Ge4S2SeTe (space group Pm, monoclinic), (001) biaxial strain, ε = +3% by DFT (LDA) => me* 0.22 m₀
GeC7 (space group P-43m, cubic), (001) biaxial strain, ε = +0.5% by GFN1-xTB (tight binding) => me* 0.58 m₀
SnGeSi4O12 (space group C2), -2.4% biaxial strain in the (001) plane by RPBE => me* 0.80 m₀
SnMgO2 (space group P2_1/m, monoclinic), -1.5% (001) biaxial strain, out-of-plane dimension fixed by DFT-PBEsol => me* 0.60 m₀
WSeTe, ultrathin sheet by GLLB-SC (remark: doubtful: the result may have an error that comes from the set-up or the analysis) => me* 0.42 m₀
CdF2 (cadmium fluoride), ultrathin sheet, biaxially strained in plane by +3% by DFT-r2SCAN => me* 0.54 m₀
ordered Ge0.25Si0.75 (space group R3m, rhombohedral), under uniaxial strain of +1.2% in the [0001] direction by DFT-PBEsol (remark: doubtful: the k-points may have missed a band edge, or a crossing of bands) => me* 0.26 m₀
InAlP2 (space group P-4m2), -3% uniaxial strain along [001] by DFT-PBE => me* 0.23 m₀
Ag2TiWS6 (space group R3) by DFT-PBE => me* 0.61 m₀
ordered Sc0.5In0.5N (space group R-3m, rhombohedral) by DFT-PBEsol => me* 0.70 m₀
SnGe2SiO8 (space group Imm2) by SCAN => me* 0.27 m₀
Al2O3 (space group R-3), +2% uniaxial strain along [0001], other dimensions held by DFT-r2SCAN => me* 0.39 m₀
Bi2AlFeO6 (space group R3) by WC (remark: not the ground state) => me* 3.47 m₀
SnO (space group Cmc21) by DFT (LDA) (remark: doubtful: it relaxed to a cell whose proportions differ from the given one's by over 8%) => me* 0.23 m₀
CaGaGeH (space group P3m1, trigonal) by DFT-r2SCAN => me* 0.28 m₀
CsSbP2O8 (space group P-3, trigonal), under uniaxial strain of +0.8% in the [0001] direction by DFT-r2SCAN => me* 1.06 m₀